Computed values

Calculations on an O vacancy near the interface of amorphous SiO2 on amorphous InGaZnO4 (model 2) (5.3 Å into the amorphous SiO2 from interface 2, total charge 0, reaction: Si-Si + H2 → Si-H + H-Si) with HISS + transition-state theory with a kT/h prefactor (remark: one path at one site in one model; may include a change elsewhere in the stack; not checked against measurements) yield a base-10 logarithm of the zero-point-corrected forward rate in s⁻¹ at 125 °C of -9.8, a base-10 logarithm of the zero-point-corrected forward rate in s⁻¹ at 400 °C of -0.3, a log10(k_rev/s⁻¹) with zero-point energy correction at 125 °C of -33.5 and a log10(k_rev/s⁻¹) with zero-point energy correction at 400 °C of -14.3.